Computed values

Au2GaAl3 intermetallic (Pmmm, orthorhombic) (at 9 GPa) was studied in DFT (PBEsol) (remark: doubtful: it relaxed to a cell whose proportions differ from the given one's by over 8%), where its volume equals 17.4 Å³/atom.
yttrium indium nitride (YInN2) (C2/m, monoclinic) was studied in PET-OMAD-S (machine-learned potential), where its softest optical mode frequency at q = 0 (negative if unstable) equals 98.05 cm^-1.
Within PBE+D3, InAlSb2 (P3m1) is found to have a calculated E_g of 0.34 eV.
Within DFT (PBEsol), CdLaPd intermetallic (P-62m, hexagonal) is found to have a calculated E_g of 0.00 eV.
GeBiSbSe4 (I-4m2, tetragonal) was studied in DFT (PBEsol), where its heat of formation equals -0.20 eV/atom.
SiGe (P3m1, trigonal) (+1% uniaxial strain along [0001]) was studied in DFT (PBE), where its volume equals 22.1 Å³/atom.
Within r2SCAN meta-GGA, InBSb2 (R3m, rhombohedral) (at 1 GPa) is found to have a volumetric change of -1.775 %.
Within WC, Fe3CoPt4Ni4 (Pmm2) is found to have a calculated E_g of 0.00 eV.
Within vdW-DF-cx, vanadium niobium oxide (VNbO4) (Cmmm, orthorhombic) (+3% biaxial strain in the (010) plane) is found to have a net magnetic moment μ of 0.32 μ_B/atom.
Within DFT (PBEsol), cesium lead oxide (Cs2PbO3) (Cmc21, orthorhombic) (at 1 GPa) (remark: doubtful) is found to have a hole conductivity effective mass (directional harmonic mean) of 2.794 mₑ.
Si3GeO8 (C2) was studied in DFT (PBEsol), where its electron effective mass equals 0.59 mₑ.
Within r2SCAN meta-GGA, vanadium niobium molybdenum oxide (VNbMo2O10) (P4mm, tetragonal) is found to have a DOS within ~0.4 eV of E_F of 0.202 states/eV per atom, a near-E_F spin polarization of -27.67 % and a maximum local spin moment of 0.800 μ_B.
As measured, unstrained HfSe2 (P-3m1) has a static permittivity of 38.2 (in the basal plane, infrared reflectivity). hafnium selenide (HfSe2) (P21/c, monoclinic) (-1% biaxial strain in the (100) plane) was studied in r2SCAN meta-GGA (remark: doubtful), where its static ε_r equals 21.8.
Within HSE03, InAlPAs (Pmm2, orthorhombic) is found to have a calculated E_g of 1.49 eV.
Within PET-OMAD-S (machine-learned potential), thallium rhenium sulfide (TlReS4) (I41/amd, tetragonal) (at 2 GPa) is found to have a volume of 26.1 Å³/atom.
Within DFT (PBEsol), Li2AgPb (F-43m) is found to have a heat of formation of -0.30 eV/atom.